crystal  case  functional  remark  result
a-GeSe  reaction Ge-Se + NH3 → Ge-NH2 + H-Se of one molecule with one Ge-Se bond, representative scissile bond of 2.4 Å, attacked Ge center 4-fold coordinated by Se, departing Se 2-fold by Ge with a bond angle of 98°  r2SCAN+rVV10  a learned potential made the glass; a higher saddle may lie on the way  ΔZPE‡ relative to the separated gas molecule and glass host -0.05 eV
dimer-reconstructed Si(100)-(2×1) surface with each dimer atom capped by one Br  etch step (*Si)2(*SiBr)SiBr + Cl(g) → (*Si)2SiBrCl + *SiBr• (Cl• breaking the Si-Si dimer bond), in-plane supercell area: 1.18 nm2  r2SCAN+rVV10  without the halogen atom's spin-orbit coupling  ZPE correction to E_TS (referenced to separated reactants) 0.00 eV; ZPVE correction to the adsorption energy before reaction 0.01 eV; zero-point correction to ΔE_r, infinitely separated reactants to product 0.03 eV